Computed values

Crystal	System	Theory	Remark	Result
Sn-doped tetragonal ZrO₂ (P42/nmc) with 25% of the cation sites substituted	0 GPa, Zr₂₄Sn₈O₆₄ quasirandom supercell, single configuration	LDA	the same calculation in r2SCAN+rVV10 missed its lab check; linear only in small fields	ε_r^S (static, mean) 57.2; smallest principal value of ε_r^S (static) 20.2; intermediate principal static κ at fixed strain 71.3; largest principal static dielectric constant at fixed strain 80.2
rutile-type TiO₂ with 4 substitutional Ta and 1 vacancy, both on the Ti sublattice, per 12 formula units	lowest arrangement found, stress-free, space group Pm, the ideal rutile cell's axes a ≤ b, single domain at 0 K and fixed strain	r2SCAN+rVV10 with PBEsol's Born charges and ε∞	this method missed its lab check; the rutile cell can't hold a distortion that may lower it; a very soft mode makes the permittivity uncertain along one axis; functionals disagree on whether it's polar; undoped rutile TiO2 comes out much too soft	avg. static dielectric constant κ 329; zero-frequency relative permittivity along a 317; zero-frequency dielectric constant for E ∥ b 325; static dielectric constant along c 345